DFT results

Formula & Space group & Case & Functional & Remark & Isotropic hyperfine parameter A$_{iso}$ of chlorine-35 [MHz] & A$_{aniso}$(³⁵Cl) (A∥ = A$_{iso}$ + 2A_aniso) [MHz] \\
\hline
4H-SiC & P6$_{3}$mc & pair made of substitutional chlorine on the carbon site and a carbon antisite on the silicon site, 4H polytype, charge +2, spin 1/2, on the hexagonal site of Si and the quasi-cubic site of C, about Cs symmetry, nucleus: Cl with 3 Si at 2.22 to 2.27 Å and 1 C at 2.53 Å, part of the defect, 2.53 Å from the atom with the most spin & r2SCAN on HSE06 geometries & the isotropic part lacks core polarization; in a test radical the isotropic part was over 25% off the all-electron value & 59.8 & 1.52 \\
bixbyite Y$_{2}$O$_{3}$ & - & substitutional chlorine on the oxygen site, charge -1, spin 1, about C1 symmetry, nucleus: Cl with 4 Y at 2.54 to 2.75 Å and 2 O at 2.90 Å, part of the defect, 2.66 Å from the atom with the most spin & PBEsol on HSE06 geometries & the isotropic part lacks core polarization; in a test radical the isotropic part was over 25% off the all-electron value & 7.93 & 0.41 \\